First-principles data

Compound, Case, Theory, Remark, Result
the reaction N2H4* → 2 NH2* on Mo(321) precovered with 1.2 C6H6 per nm², 1.67 nm² cell, rev-vdW-DF2, not checked against measurements, ΔE of reaction with adsorbates at infinite separation -3.53 eV
pristine InP(110) surface, "etch step (*Cl)(*PCl)InCl2 → the surface without it + InCl3(g) (InCl3 leaving; once the site has reacted with 3 Cl2), lateral cell area of 1.47 nm²", r²SCAN+rVV10, not checked against measurements, net reaction energy after product desorption 1.67 eV; product desorption energy 1.67 eV
the reaction Rh(C2H4)(Cp)* → Rh(C2H4)* + (Cp)* on Rh(100), -, r²SCAN+rVV10//rev-vdW-DF2, this method puts whole depositions too far uphill; a bond is so stretched that an adsorbate may be little more than its pieces; a pose with a barely broken bond is lower, ΔE of reaction with adsorbates at infinite separation -0.20 eV
"Si0.5Ge0.5(100)-(2×1), with one H on each dimer atom", "etch step (*Ge)2(*SiH)Ge• + XeF2(g) → (*Ge)2(*SiH)GeF + XeF(g) (the dangling bond taking F from XeF2), 1.22 nm² cell", r²SCAN+rVV10, not checked against measurements; one random arrangement of the alloy; other bonds change too, E(adsorbed products) − E(separated reactants) -5.43 eV
ZnSnO3 (amorphous), "reaction Zn-O + HF → Zn-F + H-O of one molecule with one Zn-O bond, at one representative 1.99 Å Zn–O bond, attacked Zn coordinated by 4 O, leaving O by 4 Zn at 90°, 109° and 113° to that bond", PBE0-D3(BJ) on r²SCAN+rVV10 geometries, the same calculation in r2SCAN+rVV10 missed its lab check on reaction energies; a learned potential made the glass; other bonds change too; the search is unsure in glasses with a metal; the molecule falls apart with no barrier, "energy of reaction from the separated gas molecule and glass, negative when energetically favored 0.13 eV"
the reaction Ni(Me-amd)2* + H* → Ni(Me-amd)* + HMe-amd* on Al-terminated NiAl(100), "HMe-amd: N,N'-dimethylacetamidine, Me-amd: N,N'-dimethylacetamidinate", optB88-vdW//rev-vdW-DF2, this method puts whole depositions too far uphill, ΔE of reaction with adsorbates at infinite separation -0.65 eV
elementary step Si3H8* → SiH3SiH2* + SiH3* over the Si termination of CoSi2(111) in the presence of preadsorbed cobalt (5.4 atoms/nm²), simulation cell of 1.12 nm² in the surface plane, rev-vdW-DF2, not checked against measurements; a pose with a barely broken bond is lower; an adsorbed state may be short-lived; it may split as it lands, ΔE of reaction with adsorbates at infinite separation -2.48 eV
the reaction SiH3CH3* → SiH2CH3* + H* on Ni/Si-terminated NiSi(111) precovered with 0.6 iPr-dad per nm², "1.54 nm² cell, iPr-dad: 1,4-diisopropyl-1,4-diazabutadiene", optB88-vdW//rev-vdW-DF2, not checked against measurements; an adsorbed state may be short-lived, ΔE of reaction with adsorbates at infinite separation -1.19 eV